First-principles data

| formula | system | method | remark | result |
|---|---|---|---|---|
| reduced-density amorphous InGaZnO<sub>4</sub> (ρ = 5.24 g cm⁻³) | O atom (bonded to 2 In and 1 Ga at 1.81 to 2.31 Å), no defects, quench #3 | r2SCAN | such values missed their lab check; a learned potential made the glass | quadrupole coupling C_Q of ¹⁷O 5.49 MHz; field-gradient asymmetry η 0.36 |
| amorphous In-Ga-Zn oxide (In:Ga:Zn = 10:1:1) | O atom (bonded to 2 In and 1 Ga; to 3 In and 1 Ga without the defect; 3.32 Å from the defect) at an O vacancy (charge 0; the missing O was bonded to 2 In and 1 Ga; nearest metals In at 1.7 Å, In at 1.8 Å, Ga at 2.2 Å, In at 3.6 Å and Zn at 3.8 Å) | HSE06 on r2SCAN geometries | such values missed their lab check; a learned potential made the glass; it may ionize in a larger cell | quadrupole coupling C_Q of ¹⁷O 2.04 MHz |
| amorphous In-Ga-Zn oxide (In:Ga:Zn = 2:1:2) | O atom (bonded to 2 In, 1 Ga and 1 Zn; 3.31 Å from the defect) at an O vacancy (charge 0; the missing O was bonded to 1 In and 2 Ga; nearest metals Ga at 1.6 Å, Ga at 1.6 Å, In at 2.7 Å, Ga at 3.2 Å and Zn at 3.3 Å) | r2SCAN | such values missed their lab check; a learned potential made the glass | quadrupole coupling C_Q of ¹⁷O -2.88 MHz; field-gradient asymmetry η 0.38 |
| glassy In<sub>2</sub>O<sub>3</sub> | O atom (bonded to 4 In; 2.53 Å from the defect) at interstitial H (charge -1; as a hydroxyl; nearest metals In at 2.5 Å, In at 2.5 Å, In at 2.6 Å, In at 2.8 Å and In at 2.8 Å) | r2SCAN | such values missed their lab check; a learned potential made the glass; it may ionize in a larger cell; metals trap two of the electrons, and in HSE06 such forms are almost never as stable as charge +1; includes a lasting rearrangement of the glass | quadrupole coupling C_Q of ¹⁷O 1.65 MHz; field-gradient asymmetry η 0.88 |
| a-In-Ga-O (cation ratio In:Ga = 2:1) | O atom (bonded to 2 In and 2 Ga at 1.94 to 2.22 Å), no defects, quench #1 | HSE06 on r2SCAN geometries | such values missed their lab check; a learned potential made the glass | quadrupole coupling C_Q of ¹⁷O -2.20 MHz |
| amorphous In-Ga-Zn oxide (In:Ga:Zn = 1:3:2) | O atom (bonded to 1 In and 2 Ga at 1.84 to 2.14 Å), defect-free, quenched sample 7 | LAK on r2SCAN geometries | such values missed their lab check; a learned potential made the glass | quadrupole coupling C_Q of ¹⁷O 4.66 MHz |
| a-In-Ga-O (cation ratio In:Ga = 3:1) | O atom (bonded to 2 In and 2 Ga at 1.85 to 2.38 Å), no defects, quench #4 | r2SCAN with semicore states | such values missed their lab check; a learned potential made the glass | quadrupole coupling C_Q of ¹⁷O 3.08 MHz |
| amorphous multicomponent oxide with In, Ga and Zn cations in a mole ratio of 2:1:1 | O atom (bonded to 2 In and 1 Ga; 3.74 Å from the defect) at interstitial H (charge -1; as H on metal; nearest metals Ga at 1.9 Å, In at 2.0 Å, Zn at 2.5 Å, In at 3.0 Å and In at 3.1 Å) | LAK on r2SCAN geometries | such values missed their lab check; a learned potential made the glass; usually not the lowest form at this charge | quadrupole coupling C_Q of ¹⁷O 3.89 MHz |